Calculated properties

Calculations on a Ca_Al-Sc_Al pair in wurtzite AlN (space group P6₃mc) (charge 0, spin 1/2, about C1 symmetry, nucleus: Ca with 4 N at 2.18 to 2.23 Å, part of the defect, 2.23 Å from the atom with the most spin) with HSE06 (remark: the isotropic part lacks core polarization) yield an isotropic ⁴³Ca hyperfine coupling a of -14.0 MHz and an axial ⁴³Ca hyperfine coupling b (A∥ = a + 2b) of -8.12 MHz.

With DD-PBE0 on HSE06 geometries, we obtain for Ca on Al's site next to Mg on Al's site in alpha-Al2O3 (space group R-3c) (charge -1, spin 1/2, about C1 symmetry, nucleus: Ca with 6 O at 2.08 to 2.33 Å, part of the defect, 2.12 Å from the atom with the most spin) (remark: the isotropic part lacks core polarization) an isotropic ⁴³Ca hyperfine coupling a of -15.4 MHz and an axial ⁴³Ca hyperfine coupling b (A∥ = a + 2b) of -4.23 MHz.